DFT results

* Pb2Mn3O8 [R-3m, rhombohedral]: r2SCAN+rVV10 bulk modulus 61 GPa
* ZnMo2O4 [Ima2], (101) surface: r2SCAN surface energy 1.48 J/m²
* Sc3AsS [Pnma, orthorhombic]: r2SCAN density 4.20 g/cm³, energy above competing phases 11 meV/atom, cohesive energy 5.08 eV/atom, states at Fermi level 0.72 per eV per atom
* Sc3SiS2 [Immm, orthorhombic]: r2SCAN density 3.36 g/cm³, energy above competing phases 10 meV/atom, cohesive energy 5.48 eV/atom, states at Fermi level 0.29 per eV per atom